DFT results

electron-induced heterolytic cleavage BiCl2 → BiCl⁺ + Cl⁻ in the gas phase by ωB97M-V//ωB97X-D3(BJ) (remark: not checked against measurements) => thermochemical onset at 0 K 7.34 eV
amorphous InGaZnO4 of low density (5.24 g/cm³), O atom (bonded to 2 Ga and 1 Zn; 2.91 Å from the defect) at an O vacancy holding one H (charge +1; as H on metal; the missing O was bonded to 2 In and 1 Zn; nearest metals In at 2.0 Å, In at 2.1 Å, Zn at 2.2 Å, Zn at 3.1 Å and Ga at 3.2 Å) by LAK on r2SCAN geometries (remark: such values missed their lab check; a learned potential made the glass; the sign means little, as η is near 1) => ¹⁷O quadrupole coupling constant (C_Q) 3.22 MHz